DFT results

r2SCAN on r2SCAN+rVV10 geometries run on bare (-111) surface of monoclinic HfO2, C atom (bonded to 2 H, C and Ga; C-C 1.53 Å, C-Ga 1.98 Å) of intact adsorbed GaEt3, coverage 0.76 per nm² finished: Bader charge of C (ground state) = -0.32 e, Bader charge of C (with the core hole, counting its charge) = -1.14 e, adsorbate's gain of Bader electrons with the core hole (which overstates the charge transfer) = 0.12
r²SCAN run on 4H-silicon carbide, Cl_C defect, 4H polytype, charge +3, on the C site with 4 Si at 1.89 Å, atom: C with 4 Si at 1.82 to 1.91 Å, 3.2 Å from the defect finished: Bader charge of C (ground state) = -2.72 e, change in the Bader charge of C (from the perfect crystal) = 0.01 e
r2SCAN on r2SCAN+rVV10 geometries run on Ru(0001) (clean surface), C atom (in C14H16Ru; bonded to 2 H and 2 C; one of 2 alike) of reacted Ru(EtCp)2 (split into C14H16Ru (on Ru) and 2 × H (on Ru)), coverage 0.99 per nm² (remark: other products may be lower) finished: Bader charge of C (ground state) = 0.09 e, range of the initial-state C 1s shifts over the like atoms (highest less lowest) = 0.11 eV
r2SCAN on r2SCAN+rVV10 geometries run on W(110) (clean surface), C atom (in CH3Ga; bonded to 3 H and Ga) of reacted GaMe3 (split into CH3Ga (on W) and 2 × CH3 (on W)), coverage 0.88 per nm² (remark: other products may be lower) finished: Bader charge of C (ground state) = -0.42 e, Bader charge of C (with the core hole, counting its charge) = -1.20 e, adsorbate's gain of Bader electrons with the core hole (which overstates the charge transfer) = 0.84
r2SCAN on r2SCAN+rVV10 geometries run on dried amorphous SiO2, with strained, exposed Si and 1.4 free OH per nm², C atom (bonded to 3 H and Hf) of intact adsorbed Hf(MeCp)2Me(OMe), coverage 0.69 per nm² (remark: one small patch, and a learned potential made the glass; the surface is metastable, as it has a lower form) finished: Bader charge of C (ground state) = -0.35 e, Bader charge of C (with the core hole, counting its charge) = -1.17 e, adsorbate's gain of Bader electrons with the core hole (which overstates the charge transfer) = 0.09
r2SCAN on r2SCAN+rVV10 geometries run on gaseous tris(tert-butoxy)(hydroxy)silane (Si(OH)(OtBu)3), C atom (bonded to O and 3 C; one of 3 alike), isolated molecule finished: Bader charge of C (ground state) = 0.54 e, Bader charge of C (with the core hole, counting its charge) = -0.52 e
r2SCAN on r2SCAN+rVV10 geometries run on non-crystalline Al2O3 carrying 7.2 OH per nm² of surface, C atom (bonded to O and 2 C; one of 2 alike) of intact adsorbed acetylacetone (enol), coverage 0.90 per nm² (remark: one small patch, and a learned potential made the glass; the surface is metastable, as it has a lower form; less sure, as electrons probably drifted into a level that the hole pulls down) finished: Bader charge of C (with the core hole, counting its charge) = -0.36 e, adsorbate's gain of Bader electrons with the core hole (which overstates the charge transfer) = 0.21
r2SCAN on r2SCAN+rVV10 geometries run on gaseous tris(methylcyclopentadienyl)scandium (Sc(MeCp)3), C atom (bonded to H, 2 C and Sc; C-C 1.41 to 1.42 Å, C-Sc 2.50 Å; one of 6 alike), isolated molecule finished: Bader charge of C (ground state) = -0.17 e, Bader charge of C (with the core hole, counting its charge) = -1.29 e, range of the initial-state C 1s shifts over the like atoms (highest less lowest) = 0.09 eV
r2SCAN on r2SCAN+rVV10 geometries run on bare Mo(110), C atom (bonded to 2 H and 2 C; 4.2 Å above the adsorbate-free surface's top heavy atom) of intact adsorbed HexSH, coverage 0.89 per nm² (remark: at best metastable, as a reacted form is lower; the hole is probably overscreened in this small cell; a charge-transfer final state, so the main line may lie higher) finished: Bader charge of C (with the core hole, counting its charge) = -1.09 e, adsorbate's gain of Bader electrons with the core hole (which overstates the charge transfer) = 0.52
r2SCAN on r2SCAN+rVV10 geometries run on bare TiN(100), C atom (bonded to 3 H and Si; one of 3 alike) of intact adsorbed SiMe3(OMe), coverage 0.86 per nm² finished: Bader charge of C (ground state) = -0.71 e, range of the initial-state C 1s shifts over the like atoms (highest less lowest) = 0.07 eV
r2SCAN on r2SCAN+rVV10 geometries run on clean Si(100)-p(2×2) with buckled dimers, C atom (bonded to O and 2 C, and to Si of the surface) of intact adsorbed acetylacetone (enol), coverage 0.85 per nm² (remark: at best metastable, as a reacted form is lower) finished: Bader charge of C (ground state) = -0.10 e, Bader charge of C (with the core hole, counting its charge) = -0.86 e, adsorbate's gain of Bader electrons with the core hole (which overstates the charge transfer) = 0.36
r2SCAN on r2SCAN+rVV10 geometries run on adsorbate-free β-Si3N4(0001), C atom (in CH3; bonded to 3 H, and to Si of the surface) of reacted SiMe3(NMe2) (split into C4H11NSi (on N and Si), H (on N) and CH3 (on Si)), coverage 0.67 per nm² (remark: the surface is metastable, as it has a lower form; other products may be lower) finished: Bader charge of C (ground state) = -0.82 e, Bader charge of C (with the core hole, counting its charge) = -1.46 e, adsorbate's gain of Bader electrons with the core hole (which overstates the charge transfer) = 0.27
r2SCAN on r2SCAN+rVV10 geometries run on Rh(111) (clean surface), C atom (in C8H10O2Ru; bonded to 2 H, C and Ru; one of 2 alike) of the adsorbed product of the step Ru(dmbd)(CO)3 → Ru(dmbd)(CO)2* + CO* (dmbd = 2,3-dimethylbutadiene), coverage 1.01 per nm² (remark: the product may have lower forms; a charge-transfer final state, so the main line may lie higher) finished: Bader charge of C (with the core hole, counting its charge) = -1.18 e, adsorbate's gain of Bader electrons with the core hole (which overstates the charge transfer) = 0.88
r2SCAN on r2SCAN+rVV10 geometries run on NiAl(110) (clean surface), C atom (bonded to 3 H and Si; one of 3 alike) of intact adsorbed SiMe3F, coverage 1.08 per nm² finished: Bader charge of C (ground state) = -0.75 e, range of the initial-state C 1s shifts over the like atoms (highest less lowest) = 0.14 eV
r2SCAN on r2SCAN+rVV10 geometries run on GaAs(110) (clean surface), C atom (bonded to 2 H, C and S) of intact adsorbed EtSH, coverage 0.74 per nm² finished: Bader charge of C (ground state) = -0.12 e
r2SCAN on r2SCAN+rVV10 geometries run on bare Ir(111), C atom (bonded to 3 H and C) of intact adsorbed acetic acid, coverage 0.98 per nm² (remark: the hole is probably overscreened in this small cell; a charge-transfer final state, so the main line may lie higher) finished: Bader charge of C (with the core hole, counting its charge) = -1.12 e, adsorbate's gain of Bader electrons with the core hole (which overstates the charge transfer) = 0.46
r2SCAN on r2SCAN+rVV10 geometries run on bare amorphous InGaZnO4, C atom (bonded to 3 H and Al; C-Al 1.95 Å) of intact adsorbed AlMe3, coverage 0.86 per nm² (remark: one small patch, and a learned potential made the glass; at best metastable, as a reacted form is lower) finished: Bader charge of C (ground state) = -0.74 e, Bader charge of C (with the core hole, counting its charge) = -1.34 e, adsorbate's gain of Bader electrons with the core hole (which overstates the charge transfer) = 0.15
r2SCAN on r2SCAN+rVV10 geometries run on bare CoSi2(111), ending in a Si-Co-Si trilayer, C atom (bonded to 3 H and C; one of 2 alike) of intact adsorbed iPrOH, coverage 0.91 per nm² (remark: the hole is probably overscreened in this small cell) finished: Bader charge of C (with the core hole, counting its charge) = -1.09 e, adsorbate's gain of Bader electrons with the core hole (which overstates the charge transfer) = 0.27
r2SCAN on r2SCAN+rVV10 geometries run on bare Co(0001), C atom (in C5O5W; bonded to O and W, and to 3 Co of the surface) of reacted W(CO)6 (split into C5O5W (on Co) and CO (on Co)), coverage 1.19 per nm² (remark: other products may be lower) finished: Bader charge of C (ground state) = 0.38 e, Bader charge of C (with the core hole, counting its charge) = -0.29 e, local spin moment of C (ground state) = -0.06 μB, local spin moment of C (with the core hole) = -0.12 μB, adsorbate's gain of Bader electrons with the core hole (which overstates the charge transfer) = 1.09
r2SCAN on r2SCAN+rVV10 geometries run on hydroxylated anatase TiO2(001) surface (4.7 terminal OH/nm²), C atom (in C8H25HfN4; bonded to 3 H and N; one of 8 alike) of reacted Hf(NMe2)4 (turned into C8H25HfN4 (with H from the slab, on O and Ti)), coverage 0.78 per nm² (remark: the real surface's full reconstruction is left out; other products may be lower) finished: Bader charge of C (ground state) = 0.40 e, Bader charge of C (with the core hole, counting its charge) = -0.77 e, adsorbate's gain of Bader electrons with the core hole (which overstates the charge transfer) = 0.13, range of the initial-state C 1s shifts over the like atoms (highest less lowest) = 0.43 eV
r²SCAN run on 2H-MoS2 in P63/mmc, C on S's site next to N on S's site, 2H polytype, at the measured lattice, charge -1, atom: C with 1 N at 1.58 Å and 3 Mo at 2.02 Å, part of the defect finished: Bader charge of C (ground state) = -0.62 e
r2SCAN on r2SCAN+rVV10 geometries run on clean Ge(100)-p(2×2) with buckled dimers, C atom (bonded to H, O and 2 C) of intact adsorbed iPrOH, coverage 0.78 per nm² (remark: less sure, as electrons probably drifted into a level that the hole pulls down) finished: Bader charge of C (with the core hole, counting its charge) = -0.65 e, adsorbate's gain of Bader electrons with the core hole (which overstates the charge transfer) = 0.20
r2SCAN on r2SCAN+rVV10 geometries run on gaseous tris(isopropylcyclopentadienyl)lanthanum (La(iPrCp)3), C atom (bonded to 3 H and C; the higher in binding energy of 2 such; one of 2 alike), isolated molecule finished: Bader charge of C (ground state) = -0.02 e, Bader charge of C (with the core hole, counting its charge) = -1.12 e
r2SCAN on r2SCAN+rVV10 geometries run on Cu(111) (clean surface), C atom (bonded to 3 H and Al; one of 2 alike) of intact adsorbed AlMe2Cl, coverage 1.14 per nm² finished: Bader charge of C (ground state) = -0.73 e, Bader charge of C (with the core hole, counting its charge) = -1.37 e, adsorbate's gain of Bader electrons with the core hole (which overstates the charge transfer) = 0.47